Calculated properties

trigonal AuCuSnBi(112̄0) surface [P3m1] (slab thickness = 4.4 Å) was studied in LDA, where its work function equals 4.6 eV. tetragonal MgMnSi(100) surface [P4/nmm] (slab thickness = 9.5 Å) was studied in PBEsol, where its work function equals 4.3 eV.